DFT results

r²SCAN+D3(BJ) predicts that cubic K2HfTeO6 (Fm-3m) (+2.4% strain applied along the [001] axis) has an εs of 17.7. r²SCAN predicts that rhombohedral PbBi2HfO6 (R3) has an εs of 44.9. r²SCAN predicts that rhombohedral CsK2Cu3As2 (R-3m) (at 2 gigapascals) (remark: doubtful) has an εs of 10.6. GGA-PBEsol gives monoclinic Na2AcYSe4 (P2/m) an εs of 15.3. r²SCAN gives triclinic BaAu2HfSe3S (P1) (in the unit cell of BaAg2HfSe3S) an εs of 12.4. GGA-PBEsol gives monoclinic Bi2Ge2O7 (C2/m) (at 12 gigapascals) an εs of 27.2. r²SCAN+D3(BJ) gives rhombohedral cadmium metastannate (+1.5% strain applied along the [11-20] axis) an εs of 11.5. r²SCAN gives orthorhombic PbMgO2 (Pnma) (at 8 gigapascals) an εs of 17.7. GGA-PBEsol gives tetragonal Sr4AsBiO (I4mm) (remark: doubtful) an εs of 22.2. GGA-PBEsol predicts that alpha-trisilicon tetranitride (P31c) (+4.5% (11-20) biaxial strain) has an εs of 8.7. As measured, unstrained Si3N4 (α, P31c) has a static permittivity of 7.68 (CVD, at 35 GHz, density 3.15 g/cm3). DFT-LDA gives cubic calcium fluoride bromide (F-43m) an εs of 31.2. r²SCAN gives tetragonal zircon bismuth vanadium tetraoxide (I4_1/amd) (remark: doubtful: two programs disagree under PBEsol) an εs of 50.9. Measurements on BiVO4 (C2/c) find a static permittivity of 68 (ceramic, microwave frequency). r²SCAN predicts that cubic zinc fluorotitanate (Fm-3m) (+3% (001) biaxial strain, out-of-plane dimension fixed) has an εs of 11.0. r²SCAN gives monoclinic Li2ZrSe3 (C2/m) an εs of 27.9. GGA-PBEsol predicts that SrInAlTeSe3 (Aem2) has an εs of 11.5. r²SCAN predicts that tetragonal Mg2AgGaSe4 (I-42m) (under +3.38% shear between [100] and [001]) has an εs of 8.1.